Computed values

NaTlUF6 (P-31c) by r²SCAN+U → mean Bader charge (Na) 0.91 e, mean Bader charge (Tl) 0.92 e, mean Bader charge (U) 2.83 e, mean Bader charge (F) -0.78 e
BaGaO5Sb (#15) by r²SCAN → mean Bader charge (Ba) 1.62 e, mean Bader charge (Ga) 1.94 e, mean Bader charge (Sb) 3.11 e, mean Bader charge (O) -1.34 e
Sb2Y (#12) by r²SCAN+rVV10 → mean Bader charge (Y) 1.68 e, mean Bader charge (Sb) -0.84 e
Sr2GaBiSb (Pmmn) by r²SCAN+rVV10 → mean Bader charge (Sr) 1.40 e, mean Bader charge (Ga) -0.21 e, mean Bader charge (Bi) -1.05 e, mean Bader charge (Sb) -1.55 e